First-principles data

free-standing HfO2 slab (parent phase: monoclinic P21/c, orientation: (010), cation layers: 6), biaxial strain ε = +1.5%, bare surfaces
functional: one-shot HSE06 on r2SCAN+rVV10 orbitals and geometries
remark: this method missed its lab check; the k-mesh can miss a band edge
average bulk-referenced IP of the two surfaces: 8.94 eV